Simulation summary

DFT-HSE06 run on Ru2CoAl3 in P4/mmm, No. 123 finished: volume per atom = 13 Å³ per atom
DFT-PBEsol run on YScV2O8 in I-4, No. 82, -1.5% isotropic strain within the (001) plane finished: volume per atom = 11 Å³ per atom
GFN1-xTB (tight binding) run on ZrSnPt3Se10 in P3m1, at 6 GPa finished: volume per atom = 19 Å³ per atom
TM run on Co2FeAl in P4/mmm, No. 123 finished: volume per atom = 11 Å³ per atom
DFT-r2SCAN run on Lu2Ni2Ga in Immm, No. 71 finished: volume per atom = 17 Å³ per atom
DFT-PBEsol run on RbBrF2 in R-3m, No. 166, -1.5% isotropic strain within the (0001) plane finished: volume per atom = 27 Å³ per atom
LAK run on PdIn2 in Fm-3m, No. 225 finished: volume per atom = 24 Å³ per atom
DFT-r2SCAN run on antiperovskite Gd3AlC finished: volume per atom = 24 Å³ per atom
PBEsol+U run on MgBeZn2S4 in P3m1 finished: volume per atom = 19 Å³ per atom
DFT-r2SCAN run on LiSrIrH6 in F-43m, No. 216 finished: volume per atom = 11 Å³ per atom
PET-OMAD-S (machine-learned potential) run on HfSi3O8 in Immm, No. 71 finished: volume per atom = 9 Å³ per atom
rVV10 run on SnW2Se6 in C2/m, No. 12 finished: volume per atom = 24 Å³ per atom